La₃NbO₇ (lanthanum niobium oxide) [Cmcm] (uniaxially strained by +2.4% along [010]) was studied in r2SCAN, where its energy relative to the unstrained cell equals 3.339 meV/atom and its uniaxial stress, positive in tension equals 3.194 GPa.
Within PET-OMat-S (machine-learned potential), Ce₂AsCl₂I [P4mm] (+3% uniaxial deformation along [001], cell otherwise fixed) is found to have an energy relative to the unstrained cell of 6.806 meV/atom and a uniaxial stress, positive in tension of 2.548 GPa.
Gd₃S₂F₄ [I4/mmm] (uniaxially strained by +3% along [001]) was studied in PET-OMat-S (machine-learned potential), where its energy relative to the unstrained cell equals 5.204 meV/atom and its uniaxial stress, positive in tension equals 3.252 GPa.
Within LDA, a free-standing 2D crystal of SnCdSeTe (ε_biax = +1% in plane) is found to have an energy relative to the unstrained cell of 0.657 meV/atom and a mean in-plane stress, positive in tension of 0.396 N/m.
Ba₂PbTe₃ (barium lead telluride) [P-3m1] (+2% equibiaxial strain in (0001), other strain components zero) was studied in PET-MAD-S 1.6 (machine-learned potential), where its energy relative to the unstrained cell equals 7.069 meV/atom and its mean in-plane stress, positive in tension equals 1.338 GPa.
Within PBEsol, BaGe₄O₉ [P321] ((11-20) biaxial strain, ε = -1.6%) (remark: doubtful: the cell isn't fully relaxed) is found to have an energy relative to the unstrained cell of 3.424 meV/atom and a mean in-plane stress, positive in tension of -2.490 GPa.
Within MACE-MPA-0 (machine-learned potential), SnGe₂SiSe₈ [P-4] ((100) biaxial strain, ε = -1%) is found to have an energy relative to the unstrained cell of 0.781 meV/atom and a mean in-plane stress, positive in tension of -0.430 GPa.
Within PET-MAD-S 1.6+D3(BJ) (machine-learned potential), ZrS₃ (zirconium sulfide) [P2₁/m] (sheared by +6.75% between the [001] and [010] axes) is found to have an energy relative to the unstrained cell of 6.053 meV/atom and a shear stress of 1.318 GPa.
PbMgSSe [P-6m2] ((0001) biaxial strain, ε = +1.6%) was studied in SCAN, where its energy relative to the unstrained cell equals 4.132 meV/atom and its mean in-plane stress, positive in tension equals 1.770 GPa.
Within SevenNet-0 (machine-learned potential), CoBa₂B₂O₆ [R-3m] ((0001) biaxial strain, ε = +2.4%) is found to have an energy relative to the unstrained cell of 11.78 meV/atom and a mean in-plane stress, positive in tension of 5.944 GPa.
In₄C₃ (indium carbide) [R-3m] (uniaxially strained by +1.5% along [11-20]) was studied in PET-MAD-S 1.6 (machine-learned potential), where its energy relative to the unstrained cell equals 1.866 meV/atom and its uniaxial stress, positive in tension equals 2.314 GPa.
Si2CN4 [Aea2] (+0.5% uniaxial strain along [010]) was studied in SevenNet-l3i5 (machine-learned potential), where its energy relative to the unstrained cell equals 0.378 meV/atom and its uniaxial stress, positive in tension equals 1.809 GPa.